Simulation summary

vacancy of Cl in free-standing monolayer ZrNCl (β)
functional: r²SCAN+rVV10
q at EF = E_VBM + Eg/2: 1 e

single Au atom adsorbed on a suspended 2H-WSe2 monolayer
functional: dielectric-dependent range-separated hybrid r²SCAN
q at EF = E_VBM + Eg/2: 0.00 e
upper end of the range of stable charges: 1 e
lowest stable charge state: -1 e

free-standing 2H-MoS2 monolayer with Pd at the S site
functional: dielectric-dependent range-separated hybrid r²SCAN
q at EF = E_VBM + Eg/2: 0.00 e
upper end of the range of stable charges: 0.00 e
lowest stable charge state: -1 e

Pd adsorbed on free-standing monolayer 1T-SnS2
functional: HSE
q at EF = E_VBM + Eg/2: 0.00 e
upper end of the range of stable charges: 2 e
lowest stable charge state: 0.00 e

Mo at the Te position paired with a vacancy of Te across the layer in a free-standing 2H-MoTe2 monolayer
functional: dielectric-dependent range-separated hybrid r²SCAN
q at EF = E_VBM + Eg/2: 0.00 e
upper end of the range of stable charges: 1 e
lowest stable charge state: -2 e

P_S–V_S complex with both defects in the same S plane of free-standing monolayer 2H-WS2
functional: HSE
q at EF = E_VBM + Eg/2: -1 e
upper end of the range of stable charges: 0.00 e
lowest stable charge state: -1 e

Y on N's site in free-standing monolayer h-BN
functional: r²SCAN+rVV10
q at EF = E_VBM + Eg/2: 0.00 e

substitutional defect Pd_Pt in an unsupported 1T-PtSe2 sheet one monolayer thick
functional: HSE
q at EF = E_VBM + Eg/2: 0.00 e
upper end of the range of stable charges: 0.00 e
lowest stable charge state: -1 e

W_Mo with adjacent adsorbed H in monolayer 2H-MoSe2 without substrate
functional: dielectric-dependent range-separated hybrid r²SCAN
q at EF = E_VBM + Eg/2: 0.00 e
upper end of the range of stable charges: 1 e
lowest stable charge state: -1 e